First-principles data

## Li2MgSi (211) surface (space group P-43m)
r2SCAN results
remark: may be polar
surface energy σ: 0.92 J/m^2

## ScCuAl (011) surface (space group Amm2)
r2SCAN results
surface energy σ: 1.47 J/m^2

## Ho4InS2 (130) surface (space group Cmcm)
r2SCAN+rVV10 results
surface energy σ: 1.08 J/m^2

## HgSO4·H2O (201) surface (space group Pna2_1)
r2SCAN+rVV10 results
surface energy σ: 0.42 J/m^2

## C15 LaRh2 (210) surface (space group Fd-3m)
r2SCAN results
surface energy σ: 1.64 J/m^2

## SiN2 (100) surface (space group Pa-3)
r2SCAN+rVV10 results
surface energy σ: 2.83 J/m^2

## cubic AlV2O4 (110) surface
r2SCAN results
surface energy σ: 1.90 J/m^2

## L12 Co3Pt (110) surface
r2SCAN results
surface energy σ: 2.39 J/m^2